DFT results

MgHfH6 (Pm-3) | GGA-PBE | ΔEf: -0.15 eV atom⁻¹